Computed values

| Compound | Space group | Case | Method | Result |
|---|---|---|---|---|
| Al2 B2 Ba1 O7 | R32, rhombohedral | - | r2SCAN, harmonic | min. optical phonon freq. at Γ (DFT-r2SCAN, neg. if imag.) 41 cm⁻¹; r2SCAN maximum zone-center phonon frequency without the nonanalytic correction 1294 cm⁻¹; softest cell-doubling zone-boundary phonon in r2SCAN (imaginary frequencies given as negative) 16 cm⁻¹; wavenumber of the largest imaginary mode at the r²SCAN level (written as negative, 0 if absent) 0 cm⁻¹; highest frequency in the r²SCAN phonon dispersion 1407 cm⁻¹; mode-averaged phonon frequency ω_avg from the r2SCAN meta-GGA 531 cm⁻¹ |
| thorium technetium silicide ThTc2Si2 | I4/mmm, tetragonal | - | r2SCAN, harmonic | min. optical phonon freq. at Γ (DFT-r2SCAN, neg. if imag.) 78 cm⁻¹; r2SCAN maximum zone-center phonon frequency without the nonanalytic correction 387 cm⁻¹; softest cell-doubling zone-boundary phonon in r2SCAN (imaginary frequencies given as negative) 63 cm⁻¹; wavenumber of the largest imaginary mode at the r²SCAN level (written as negative, 0 if absent) 0 cm⁻¹; highest frequency in the r²SCAN phonon dispersion 395 cm⁻¹; mode-averaged phonon frequency ω_avg from the r2SCAN meta-GGA 215 cm⁻¹ |
| tribarium silicate | I4/mcm, tetragonal | - | r2SCAN, harmonic | min. optical phonon freq. at Γ (DFT-r2SCAN, neg. if imag.) 43 cm⁻¹; r2SCAN maximum zone-center phonon frequency without the nonanalytic correction 898 cm⁻¹; softest cell-doubling zone-boundary phonon in r2SCAN (imaginary frequencies given as negative) 39 cm⁻¹; wavenumber of the largest imaginary mode at the r²SCAN level (written as negative, 0 if absent) 0 cm⁻¹; highest frequency in the r²SCAN phonon dispersion 955 cm⁻¹; mode-averaged phonon frequency ω_avg from the r2SCAN meta-GGA 307 cm⁻¹ |
| Sb1 Te4 Y5 | I4/m, tetragonal | element: Te | r2SCAN+rVV10, harmonic | min. optical phonon freq. at Γ (DFT-r2SCAN, neg. if imag.) 49 cm⁻¹; r2SCAN maximum zone-center phonon frequency without the nonanalytic correction 184 cm⁻¹; softest cell-doubling zone-boundary phonon in r2SCAN (imaginary frequencies given as negative) 35 cm⁻¹; wavenumber of the largest imaginary mode at the r²SCAN level (written as negative, 0 if absent) 0 cm⁻¹; highest frequency in the r²SCAN phonon dispersion 185 cm⁻¹; mode-averaged phonon frequency ω_avg from the r2SCAN meta-GGA 115 cm⁻¹ |
| calcium scandium platinum phosphide Ca2ScPt7P3 | I-4m2, tetragonal | element: P | r2SCAN, harmonic | min. optical phonon freq. at Γ (DFT-r2SCAN, neg. if imag.) 50 cm⁻¹; r2SCAN maximum zone-center phonon frequency without the nonanalytic correction 417 cm⁻¹; softest cell-doubling zone-boundary phonon in r2SCAN (imaginary frequencies given as negative) 23 cm⁻¹; wavenumber of the largest imaginary mode at the r²SCAN level (written as negative, 0 if absent) 0 cm⁻¹; highest frequency in the r²SCAN phonon dispersion 417 cm⁻¹; mode-averaged phonon frequency ω_avg from the r2SCAN meta-GGA 181 cm⁻¹ |
| potassium metavanadate | Pbcm, orthorhombic | - | r2SCAN, harmonic | min. optical phonon freq. at Γ (DFT-r2SCAN, neg. if imag.) 42 cm⁻¹; r2SCAN maximum zone-center phonon frequency without the nonanalytic correction 1001 cm⁻¹; softest cell-doubling zone-boundary phonon in r2SCAN (imaginary frequencies given as negative) 22 cm⁻¹; wavenumber of the largest imaginary mode at the r²SCAN level (written as negative, 0 if absent) 0 cm⁻¹; highest frequency in the r²SCAN phonon dispersion 1018 cm⁻¹; mode-averaged phonon frequency ω_avg from the r2SCAN meta-GGA 354 cm⁻¹ |
| Ge2 O6 Ti1 | C2/c, monoclinic | - | r2SCAN, harmonic | min. optical phonon freq. at Γ (DFT-r2SCAN, neg. if imag.) 63 cm⁻¹; r2SCAN maximum zone-center phonon frequency without the nonanalytic correction 981 cm⁻¹; softest cell-doubling zone-boundary phonon in r2SCAN (imaginary frequencies given as negative) 25 cm⁻¹; wavenumber of the largest imaginary mode at the r²SCAN level (written as negative, 0 if absent) 0 cm⁻¹; highest frequency in the r²SCAN phonon dispersion 995 cm⁻¹; mode-averaged phonon frequency ω_avg from the r2SCAN meta-GGA 422 cm⁻¹ |
| cerium(IV) germanate | I4_1/amd, tetragonal | - | r2SCAN, harmonic | min. optical phonon freq. at Γ (DFT-r2SCAN, neg. if imag.) 95 cm⁻¹; r2SCAN maximum zone-center phonon frequency without the nonanalytic correction 827 cm⁻¹; softest cell-doubling zone-boundary phonon in r2SCAN (imaginary frequencies given as negative) 57 cm⁻¹; wavenumber of the largest imaginary mode at the r²SCAN level (written as negative, 0 if absent) 0 cm⁻¹; highest frequency in the r²SCAN phonon dispersion 843 cm⁻¹; mode-averaged phonon frequency ω_avg from the r2SCAN meta-GGA 351 cm⁻¹ |
| NaIrP | P4/nmm | - | r2SCAN, harmonic | min. optical phonon freq. at Γ (DFT-r2SCAN, neg. if imag.) 109 cm⁻¹; r2SCAN maximum zone-center phonon frequency without the nonanalytic correction 406 cm⁻¹; softest cell-doubling zone-boundary phonon in r2SCAN (imaginary frequencies given as negative) 31 cm⁻¹; wavenumber of the largest imaginary mode at the r²SCAN level (written as negative, 0 if absent) 0 cm⁻¹; highest frequency in the r²SCAN phonon dispersion 406 cm⁻¹; mode-averaged phonon frequency ω_avg from the r2SCAN meta-GGA 192 cm⁻¹ |
| Ga4GeSb2Te | I-42m | - | r2SCAN+rVV10, harmonic | min. optical phonon freq. at Γ (DFT-r2SCAN, neg. if imag.) 57 cm⁻¹; r2SCAN maximum zone-center phonon frequency without the nonanalytic correction 275 cm⁻¹; softest cell-doubling zone-boundary phonon in r2SCAN (imaginary frequencies given as negative) 43 cm⁻¹; wavenumber of the largest imaginary mode at the r²SCAN level (written as negative, 0 if absent) 0 cm⁻¹; highest frequency in the r²SCAN phonon dispersion 278 cm⁻¹; mode-averaged phonon frequency ω_avg from the r2SCAN meta-GGA 150 cm⁻¹ |
| magnesium zirconium nitride MgZrN2 | I4_1/amd, tetragonal | - | r2SCAN, harmonic | min. optical phonon freq. at Γ (DFT-r2SCAN, neg. if imag.) 175 cm⁻¹; r2SCAN maximum zone-center phonon frequency without the nonanalytic correction 557 cm⁻¹; softest cell-doubling zone-boundary phonon in r2SCAN (imaginary frequencies given as negative) 104 cm⁻¹; wavenumber of the largest imaginary mode at the r²SCAN level (written as negative, 0 if absent) 0 cm⁻¹; highest frequency in the r²SCAN phonon dispersion 731 cm⁻¹; mode-averaged phonon frequency ω_avg from the r2SCAN meta-GGA 366 cm⁻¹ |
| scandium hafnium antimonide ScHfSb | P4/nmm, tetragonal | - | r2SCAN, harmonic | min. optical phonon freq. at Γ (DFT-r2SCAN, neg. if imag.) 90 cm⁻¹; r2SCAN maximum zone-center phonon frequency without the nonanalytic correction 213 cm⁻¹; softest cell-doubling zone-boundary phonon in r2SCAN (imaginary frequencies given as negative) 33 cm⁻¹; wavenumber of the largest imaginary mode at the r²SCAN level (written as negative, 0 if absent) 0 cm⁻¹; highest frequency in the r²SCAN phonon dispersion 213 cm⁻¹; mode-averaged phonon frequency ω_avg from the r2SCAN meta-GGA 142 cm⁻¹ |
| scandium indium selenide Sc2InSe | P6_3/mmc, hexagonal | - | r2SCAN, harmonic | min. optical phonon freq. at Γ (DFT-r2SCAN, neg. if imag.) 64 cm⁻¹; r2SCAN maximum zone-center phonon frequency without the nonanalytic correction 265 cm⁻¹; softest cell-doubling zone-boundary phonon in r2SCAN (imaginary frequencies given as negative) 12 cm⁻¹; wavenumber of the largest imaginary mode at the r²SCAN level (written as negative, 0 if absent) 0 cm⁻¹; highest frequency in the r²SCAN phonon dispersion 265 cm⁻¹; mode-averaged phonon frequency ω_avg from the r2SCAN meta-GGA 158 cm⁻¹ |
| Fe-Co compound FeCo6 | R-3, rhombohedral | - | r2SCAN, harmonic | min. optical phonon freq. at Γ (DFT-r2SCAN, neg. if imag.) 171 cm⁻¹; r2SCAN maximum zone-center phonon frequency without the nonanalytic correction 290 cm⁻¹; softest cell-doubling zone-boundary phonon in r2SCAN (imaginary frequencies given as negative) 95 cm⁻¹; wavenumber of the largest imaginary mode at the r²SCAN level (written as negative, 0 if absent) 0 cm⁻¹; highest frequency in the r²SCAN phonon dispersion 306 cm⁻¹; mode-averaged phonon frequency ω_avg from the r2SCAN meta-GGA 206 cm⁻¹ |
| zinc platinum oxide ZnPt3O6 | Cmmm, orthorhombic | element: Zn | r2SCAN, harmonic | min. optical phonon freq. at Γ (DFT-r2SCAN, neg. if imag.) 100 cm⁻¹; r2SCAN maximum zone-center phonon frequency without the nonanalytic correction 741 cm⁻¹; softest cell-doubling zone-boundary phonon in r2SCAN (imaginary frequencies given as negative) 33 cm⁻¹; wavenumber of the largest imaginary mode at the r²SCAN level (written as negative, 0 if absent) 0 cm⁻¹; highest frequency in the r²SCAN phonon dispersion 779 cm⁻¹; mode-averaged phonon frequency ω_avg from the r2SCAN meta-GGA 390 cm⁻¹ |
| hexagonal InGaO3 | P63/mmc | - | r2SCAN, harmonic | min. optical phonon freq. at Γ (DFT-r2SCAN, neg. if imag.) 87 cm⁻¹; r2SCAN maximum zone-center phonon frequency without the nonanalytic correction 674 cm⁻¹; softest cell-doubling zone-boundary phonon in r2SCAN (imaginary frequencies given as negative) 52 cm⁻¹; wavenumber of the largest imaginary mode at the r²SCAN level (written as negative, 0 if absent) 0 cm⁻¹; highest frequency in the r²SCAN phonon dispersion 677 cm⁻¹; mode-averaged phonon frequency ω_avg from the r2SCAN meta-GGA 357.4 cm⁻¹ |
| scandium hafnium nitride ScHfN2 | R-3m, rhombohedral | - | r2SCAN, harmonic | min. optical phonon freq. at Γ (DFT-r2SCAN, neg. if imag.) 183 cm⁻¹; r2SCAN maximum zone-center phonon frequency without the nonanalytic correction 593 cm⁻¹; softest cell-doubling zone-boundary phonon in r2SCAN (imaginary frequencies given as negative) 91 cm⁻¹; wavenumber of the largest imaginary mode at the r²SCAN level (written as negative, 0 if absent) 0 cm⁻¹; highest frequency in the r²SCAN phonon dispersion 593 cm⁻¹; mode-averaged phonon frequency ω_avg from the r2SCAN meta-GGA 356 cm⁻¹ |
| calcium niobium nitride Ca5NbN5 | Pbcm, orthorhombic | - | r2SCAN, harmonic | min. optical phonon freq. at Γ (DFT-r2SCAN, neg. if imag.) 44 cm⁻¹; r2SCAN maximum zone-center phonon frequency without the nonanalytic correction 806 cm⁻¹; softest cell-doubling zone-boundary phonon in r2SCAN (imaginary frequencies given as negative) 27 cm⁻¹; wavenumber of the largest imaginary mode at the r²SCAN level (written as negative, 0 if absent) 0 cm⁻¹; highest frequency in the r²SCAN phonon dispersion 808 cm⁻¹; mode-averaged phonon frequency ω_avg from the r2SCAN meta-GGA 314 cm⁻¹ |
| orthorhombic perovskite yttrium cobaltite | - | - | r2SCAN, harmonic | min. optical phonon freq. at Γ (DFT-r2SCAN, neg. if imag.) 122 cm⁻¹; r2SCAN maximum zone-center phonon frequency without the nonanalytic correction 652 cm⁻¹; softest cell-doubling zone-boundary phonon in r2SCAN (imaginary frequencies given as negative) 84 cm⁻¹; wavenumber of the largest imaginary mode at the r²SCAN level (written as negative, 0 if absent) 0 cm⁻¹; highest frequency in the r²SCAN phonon dispersion 658 cm⁻¹; mode-averaged phonon frequency ω_avg from the r2SCAN meta-GGA 378 cm⁻¹ |
| Al1 N1 O1 Zn1 | P3m1, trigonal | - | r2SCAN, harmonic | min. optical phonon freq. at Γ (DFT-r2SCAN, neg. if imag.) 154 cm⁻¹; r2SCAN maximum zone-center phonon frequency without the nonanalytic correction 678 cm⁻¹; softest cell-doubling zone-boundary phonon in r2SCAN (imaginary frequencies given as negative) 89 cm⁻¹; wavenumber of the largest imaginary mode at the r²SCAN level (written as negative, 0 if absent) 0 cm⁻¹; highest frequency in the r²SCAN phonon dispersion 829 cm⁻¹; mode-averaged phonon frequency ω_avg from the r2SCAN meta-GGA 428 cm⁻¹ |
| Ti2Sn3O10 | Cmm2 | - | r2SCAN, harmonic | min. optical phonon freq. at Γ (DFT-r2SCAN, neg. if imag.) 35 cm⁻¹; r2SCAN maximum zone-center phonon frequency without the nonanalytic correction 780 cm⁻¹; softest cell-doubling zone-boundary phonon in r2SCAN (imaginary frequencies given as negative) 2 cm⁻¹; wavenumber of the largest imaginary mode at the r²SCAN level (written as negative, 0 if absent) 0 cm⁻¹; highest frequency in the r²SCAN phonon dispersion 788 cm⁻¹; mode-averaged phonon frequency ω_avg from the r2SCAN meta-GGA 383 cm⁻¹ |
| Li-Ba-Mg compound Li10BaMg2 | Fmmm, orthorhombic | - | r2SCAN, harmonic | min. optical phonon freq. at Γ (DFT-r2SCAN, neg. if imag.) 68 cm⁻¹; r2SCAN maximum zone-center phonon frequency without the nonanalytic correction 354 cm⁻¹; softest cell-doubling zone-boundary phonon in r2SCAN (imaginary frequencies given as negative) 27 cm⁻¹; wavenumber of the largest imaginary mode at the r²SCAN level (written as negative, 0 if absent) 0 cm⁻¹; highest frequency in the r²SCAN phonon dispersion 356 cm⁻¹; mode-averaged phonon frequency ω_avg from the r2SCAN meta-GGA 193 cm⁻¹ |
| CaPd2Ga | Pnma | - | r2SCAN, harmonic | min. optical phonon freq. at Γ (DFT-r2SCAN, neg. if imag.) -29 cm⁻¹; r2SCAN maximum zone-center phonon frequency without the nonanalytic correction 240 cm⁻¹; softest cell-doubling zone-boundary phonon in r2SCAN (imaginary frequencies given as negative) 4 cm⁻¹; wavenumber of the largest imaginary mode at the r²SCAN level (written as negative, 0 if absent) -29 cm⁻¹; highest frequency in the r²SCAN phonon dispersion 242 cm⁻¹ |
| Ba3Te2O9 | P63/mmc | element: O | r2SCAN+rVV10, harmonic | min. optical phonon freq. at Γ (DFT-r2SCAN, neg. if imag.) 54 cm⁻¹; r2SCAN maximum zone-center phonon frequency without the nonanalytic correction 771 cm⁻¹; softest cell-doubling zone-boundary phonon in r2SCAN (imaginary frequencies given as negative) 26 cm⁻¹; wavenumber of the largest imaginary mode at the r²SCAN level (written as negative, 0 if absent) 0 cm⁻¹; highest frequency in the r²SCAN phonon dispersion 771 cm⁻¹; mode-averaged phonon frequency ω_avg from the r2SCAN meta-GGA 326 cm⁻¹ |